{"formula": "AlIn2Sb3", "sg": "P3m1, no. 156", "xc": "r2SCAN", "density [g/cm3]": 5.177, "mean nearest-neighbour distance [Å]": 2.753, "a [Å]": 4.546, "cell parameter along the c axis [Å]": 11.14, "mean distance between the antimony site and the 4 closest atoms [Å]": 2.786}